Calculated properties

At the HSE06 level, cubic PbVO3 [Pm-3m] (remark: doubtful) shows a magnetic moment per atom of 0.20 Bohr magnetons per atom.
According to PBE, CoPtNi2 [C2/m] has a magnetic moment per atom of 0.86 Bohr magnetons per atom.